Formula; Symmetry; Theory; Remark; Result; measured
CaLa3Au2; Pmc21; DFT (r2SCAN); -; "Ca 3d PDOS at EF (states/eV/Ca atom) 0.67; La 5d PDOS at EF (states/eV/La atom) 1.27; La 4f PDOS at EF (states/eV/La atom) 0.16; Au 5d PDOS at EF (states/eV/Au atom) 0.078"; -
InAlSnF6; Cm; hybrid DFT (HSE06); -; computed band gap Eg 4.41 eV; -
Na2Sr3ThS6; C2/m; r2SCAN+rVV10; -; "mean net atomic charge of Na from Bader analysis 0.86 e; mean net atomic charge of Sr from Bader analysis 1.51 e; mean net atomic charge of Th from Bader analysis 2.38 e; mean net atomic charge of S from Bader analysis -1.44 e"; -
KNbMoO6; P3; DFT (r2SCAN); -; "avg. Bader vol. (K) 20.5 Å³; avg. Bader vol. (Nb) 9.6 Å³; avg. Bader vol. (Mo) 8.9 Å³; avg. Bader vol. (O) 16.6 Å³"; -
SrIrPdGa2; P4/nmm; DFT (r2SCAN); metallic, and in good metals electrons carry most of the heat; "bulk-to-shear modulus ratio 5.05; longitudinal sound velocity 3.88 km s⁻¹; shear sound velocity 1.54 km s⁻¹; average speed of sound 1.74 km s⁻¹; Debye temperature 193 K; minimal lattice thermal conductivity (k_min) 0.54 W/mK"; -
RbLiCd2Cl6; C2/c; r2SCAN+rVV10; -; E_f -1.66 eV/atom; -
MgPd6Au2; C2/m; DFT (r2SCAN); -; "NN Pd–Pd separation 2.78 Å; distance between the nearest magnesium and palladium atoms 2.79 Å; distance between the nearest palladium and gold atoms 2.79 Å"; -
WMo3Te4Se4; P3m1; hybrid DFT (HSE06); -; "computed minimum direct band gap 0.63 eV; computed SOC-corrected band gap 0.32 eV; computed minimum direct band gap with spin-orbit coupling 0.32 eV"; -
ScMgIr4Ga2; P4/mmm; DFT (r2SCAN); -; "ε1 at 633 nm 8.1; imaginary part of the relative permittivity at 633 nm 17"; -
PbSe; P63/mmc; r2SCAN+rVV10; -; "in-plane (ab) hole effective mass 0.18 m_0; mh* along c 0.26 m_0"; "PbSe (Fm-3m): hole mass = 0.34 m_e (weighted average); PbSe (halite, Fm-3m): hole mass = 0.34 m_e"
Mn12O7F17; P1; hybrid DFT (HSE06); -; largest magnitude of the magnetisation integrated over one Mn-centred atomic sphere 4.16 Bohr magnetons; -
CaMg2Cu2Sn2; R-3m; DFT (r2SCAN); -; "interband part of Im ε(ω) at a photon energy of 3 eV 27; interband part of Im ε(ω) at a photon energy of 5 eV 5.5"; -